First-principles data

DD-RSH-CAM gives silicon-site calcium in zircon (ZrSiO₄) (remark: this charge state isn't settled) a distance between Ca and its nearest neighbor O in the 0 charge state of 2.07 Å, an off-center displacement of Ca (charge state 0) of 0.66 Å, a distance between Ca and its nearest neighbor O in the -2 charge state of 2.02 Å and an off-center displacement of Ca (charge state -2) of 0.06 Å.